We ran N12 on scandium(II) oxide (R-3m) (remark: doubtful: it includes the strain energy of another functional's geometry) and found that its E$_{form}$ is -2.8 eV atom⁻¹.
When Mo$_4$W$_3$Ta (Immm) is calculated with r2SCAN+SOC (remark: doubtful: it includes the strain energy of another functional's geometry), the E$_{form}$ is -0.1 eV atom⁻¹.
We ran MACE-MPA-0 (machine-learned potential) on antiperovskite SnBa$_3$O and found that its E$_{form}$ is -1.4 eV atom⁻¹.
When NbPd4 (I4/m) is calculated with SevenNet-l3i5 (machine-learned potential), the E$_{form}$ is -0.4 eV atom⁻¹.
When SnAuNiSb (P3m1) is calculated with LDA (remark: doubtful: it includes the strain energy of another functional's geometry), the E$_{form}$ is -0.1 eV atom⁻¹.
We ran PBEsol on barium iridium trioxide (P6$_3$mc) and found that its E$_{form}$ is -1.7 eV atom⁻¹.
We ran PET-OMat-S (machine-learned potential) on PbSnSi$_8$Ge$_8$C$_2$ (P1) and found that its E$_{form}$ is 0.2 eV atom⁻¹.
When AgPdZrMg (F-43m) is calculated with HSE06 (remark: doubtful: it includes the strain energy of another functional's geometry), the E$_{form}$ is -0.4 eV atom⁻¹.